| Formula | Space group | System | Method | Remark | Softest optical mode frequency at q = 0 (negative if unstable) [cm⁻¹] |
|---|---|---|---|---|---|
| Y2Ni5Si2 | P4/mmm | - | DFT (PBEsol) | - | 91.10 |
| WAl₃Sc₃O₁₂ | R3, #146 | - | CHGNet 0.3.0+D3(BJ) (machine-learned potential) | - | 85.54 |
| SnCoTa | P6̄2m, #189 | - | PET-OMat-S (machine-learned potential) | - | -95.55 |
| RuNaS₂ | P3̄m1, #164 | - | DFT-LDA | - | 118.8 |
| CuPb₄Se₂Te₃ | I4mm, #107 | - | PET-OMat-S (machine-learned potential) | - | -78.26 |
| Mn2Zn2N | P4/mmm | - | DFT (PBEsol) | - | -73.80 |
| GaSrSiH | P3m1, #156 | - | SOGGA | - | 136.2 |
| Au₂Mo | P6/mmm, #191 | - | MACE-MPA-0 (machine-learned potential) | - | 36.21 |
| ZnNa₂SiSe₄ | I4̄, #82 | - | PET-OMAD-S+D3(BJ) (machine-learned potential) | doubtful: it relaxed to a cell whose proportions differ from the given one's by over 8% | 40.29 |
| Ni₂Co₂Ru | C2/m, #12 | - | PET-OMat-S (machine-learned potential) | - | 139.0 |
| Sn₈IrNi | C222, #21 | - | SevenNet-0 (machine-learned potential) | - | 38.59 |
| CS₂ | P4₂/mnm, #136 | pressurized to 4 GPa | HSE06+D3 | - | 79.89 |
| CO₂ | P4₂/mnm, #136 | - | DFT-LDA | - | 126.2 |
| MgZnLa2Sn2 | Immm | - | DFT (PBEsol) | - | 39.35 |
| In₇P₅As₂ | I4̄m2, #119 | - | GFN1-xTB (tight binding) | - | 28.42 |
| Cd₄Ir₅Hf | P4/mmm, #123 | - | PET-OMat-S (machine-learned potential) | - | 48.37 |
| Li2PdBr6 | R-3 | - | rev-vdW-DF2 | - | 56.91 |
| Mg2Cd3S4Se | I-4m2 | - | PET-OMat-S (machine-learned potential) | - | 44.26 |
| Al₃Cu₄Ta | P4/mmm, #123 | - | hybrid DFT (HSE06) | - | 84.81 |
| BiSbSeTe₂ | R3m, #160 | - | rVV10 | - | 18.59 |
| C₁₀H₂CuF₁₂O₄ | P1̄, #2 | pressurized to 3 GPa | rVV10 | - | 45.84 |
| Y₂Co₂CAl₂ | C2/m, #12 | - | PET-OMat-S (machine-learned potential) | - | 116.2 |
| CrTi₄N₅ | R3̄m, #166 | - | PET-OMat-S (machine-learned potential) | - | 116.5 |
| W₇Hf₂ | P3̄m1, #164 | - | PET-OMat-S (machine-learned potential) | - | 89.78 |
| Na₃SbTe₄ | I4̄3m, #217 | - | DFT (PBEsol) | - | 23.31 |
| Ni₂CoGe | P4/mmm, #123 | - | SevenNet-l3i5 (machine-learned potential) | - | 125.9 |
| Co₂BeSi | P4/mmm, #123 | - | PET-OMat-S (machine-learned potential) | - | 187.8 |
| BiZnBaH | P3m1, #156 | - | DFT (r2SCAN) | - | 84.01 |
| Hg₃SeTe₂ | I4̄m2, #119 | pressurized to 6 GPa | Stillinger-Weber (force field) | - | 43.80 |
| C₂H₅N₇O₄ | P2₁/c, #14 | pressurized to 1.5 GPa | r2SCAN+D3(BJ) | - | 51.21 |
| ScCa₂AsO₆ | Fm3̄m, #225 | - | SevenNet-0 (machine-learned potential) | - | -188.0 |
| GaB₂N₂P | P3m1, #156 | - | PET-OMAD-S (machine-learned potential) | - | 91.98 |